Computed values

Crystal	Symmetry	System	Theory	Result
SnSi5	R32	lattice fixed to that of GeSi5	r²SCAN	mean distance to the nearest neighbour 2.338 Å; mean distance from the Sn site to its 4 nearest neighbours 2.551 Å
C2H4N4	P21/c	P = 1 GPa	HSEsol	electron effective mass 1.22 electron masses